Simulation summary

Q: What does r²SCAN give for interstitial K in alpha-Si3N4 (P31c)?
A: The Bader charge of the K atom (defect charge +1) is 0.75 e.

Q: What does ωB97M-V//ωB97X-D3(BJ) give for gaseous BH3(PMe3) (name: trihydrido(trimethylphosphine)boron)?
A: The P 3p share of the orbital emptied by vertical ionization is 31 %, the B 2p share of the orbital emptied by vertical ionization is 28 %, the H 1s share of the orbital emptied by vertical ionization is 22 %, the C 2p share of the orbital emptied by vertical ionization is 11 % and the root-mean-square radius of the orbital emptied by vertical ionization is 1.8 Å.